DFT results

1. Mg3FeO4 (Pm-3m, #221): a symmetry test for piezoelectricity maximum piezoelectric energy-harvesting FOM (e31,f)²/(ε_0ε_r) 0.0 GPa, d_h 0.0 pC/N, highest piezoelectric charge constant in shear 0.0 pC/N, highest piezoelectric coupling k² for thickness-shear vibration 0.0 %
2. Kurrol's salt (NaPO3) (P21/c, #14): r²SCAN phonon thermal conductivity κ_ph in the direction where it is highest, from the Boltzmann equation with r2SCAN at 300 K 1.69 W/m-K